Calculated properties

compound	symmetry	system	theory	remark	result
In4TeSe2S	P3m1	-3.6% uniaxial strain along [1-100], other dimensions held	PBE+D3(BJ)	doubtful: the gap is so narrow that the bands may be crossed or inverted	calculated smallest direct gap 0.059 eV
TaW2Mo2C5	P-6m2	P-6m2 order with 7% unlike pairs	DFT (LDA)	-	calculated band gap 0.00 eV